Simulation summary

[r²SCAN+rVV10 shifted to the HSE06 gap] tetragonal TlLiCl4 in P-42c: refractive index at 589 nm (across c) = 1.89, refractive index at 589 nm (along c) = 1.90
[r²SCAN+rVV10 shifted to the HSE06 gap] monoclinic Ti2NpK3Se6 in C2/m: refractive index at 589 nm (along a) = 2.02, refractive index at 589 nm (along b) = 2.12, refractive index at 589 nm (perpendicular to the ab plane) = 2.38
[r²SCAN+U shifted to the HSE06 gap] triclinic Cu2NiMn3P6O24 in P1: refractive index at 589 nm (at 54° from c) = 2.18, refractive index at 589 nm (at 22° from b) = 2.24, refractive index at 589 nm (at 29° from a) = 2.33
[r²SCAN shifted to the HSE06 gap] rhombohedral SnCaO3 in R-3c: refractive index at 589 nm (across c) = 1.96, refractive index at 589 nm (along c) = 1.92
[r²SCAN+rVV10 shifted to the HSE06 gap] tetragonal BiSr2Cs2As in P4mm: refractive index at 589 nm (across c) = 3.13, refractive index at 589 nm (along c) = 3.27
[r²SCAN shifted to the HSE06 gap] triclinic YbB2O4Cl in P-1: refractive index at 589 nm (at 22° from a) = 1.71, refractive index at 589 nm (at 34° from c) = 1.85, refractive index at 589 nm (at 42° from b) = 1.95
[r²SCAN+rVV10 shifted to the HSE06 gap] triclinic C24H26O6S2 in P-1: refractive index at 589 nm (at 45° from c) = 1.62, refractive index at 589 nm (at 18° from a) = 1.85, refractive index at 589 nm (at 40° from b) = 2.00
[r²SCAN+rVV10 shifted to the HSE06 gap] trigonal Pa2CaS6 in P-31m: refractive index at 589 nm (across c) = 2.74, refractive index at 589 nm (along c) = 2.46
[r²SCAN+U shifted to the HSE06 gap] monoclinic MnYbF5 in C2/c: refractive index at 589 nm (along b) = 1.58, refractive index at 589 nm (along c) = 1.83, refractive index at 589 nm (perpendicular to the bc plane) = 3.88
[r²SCAN shifted to the HSE06 gap] monoclinic W2PrCsO8 in C2/c: refractive index at 589 nm (at 60° from c) = 2.07, refractive index at 589 nm (at 20° from a) = 2.12, refractive index at 589 nm (along b) = 2.13
[r²SCAN shifted to the HSE06 gap + SOC] monoclinic BiSb3Se6 in P21/m: refractive index at 589 nm (at 3° from c) = 4.40, refractive index at 589 nm (along b) = 5.04, refractive index at 589 nm (nearly perpendicular to the bc plane) = 5.04
[r²SCAN shifted to the HSE06 gap + SOC] MgIn2Te4 in I-4: refractive index at 589 nm (across c) = 3.31, refractive index at 589 nm (along c) = 3.28
[r²SCAN shifted to the HSE06 gap] monoclinic SmPr2K3O6 in C2/m: refractive index at 589 nm (perpendicular to the ab plane) = 1.81, refractive index at 589 nm (along a) = 1.91, refractive index at 589 nm (along b) = 1.91
[r²SCAN+rVV10 shifted to the HSE06 gap] monoclinic HgAgTlS2 in C2/m: refractive index at 589 nm (at 16° from c) = 3.08, refractive index at 589 nm (at 26° from a) = 3.49, refractive index at 589 nm (along b) = 3.63
[r²SCAN+rVV10 shifted to the HSE06 gap] monoclinic YKI4 in C2/m: refractive index at 589 nm (at 26° from a) = 1.98, refractive index at 589 nm (along b) = 2.02, refractive index at 589 nm (at 40° from c) = 2.06
[r²SCAN+rVV10 shifted to the HSE06 gap] orthorhombic CuLaBaTeSe2 in Pnma: refractive index at 589 nm (along a) = 3.28, refractive index at 589 nm (along b) = 3.18, refractive index at 589 nm (along c) = 3.22